Simulation summary

r2SCAN+rVV10 gives Hf2SbTe2 in R-3m a quadrupole coupling size (Sb) of 36.8 MHz, a highest NQR line (Sb) of 11.0 MHz, a field gradient Vzz (Te) of -1.53 ×10²¹ V/m² and a field gradient's asymmetry (Te) of 0.00.
DFT (r2SCAN) predicts that TaNbFe in No. 46 has a quadrupole coupling size (Nb) of 33.7 MHz, a highest NQR line (Nb) of 5.51 MHz, a field gradient Vzz (Fe) of -0.71 ×10²¹ V/m² and a field gradient's asymmetry (Fe) of 0.50.
DFT (r2SCAN) predicts that Ag2SeO4 in I-42m has a quadrupole coupling size (O) of 10.5 MHz and a highest NQR line (O) of 3.07 MHz.
DFT (r2SCAN) predicts that HfZrInC in No. 164 has a quadrupole coupling size (Zr) of 20.8 MHz, a highest NQR line (Zr) of 6.25 MHz, a field gradient Vzz (In) of -26.6 ×10²¹ V/m², a field gradient's asymmetry (In) of 0.00, a quadrupole coupling size (In) of 497 MHz and a highest NQR line (In) of 82.8 MHz.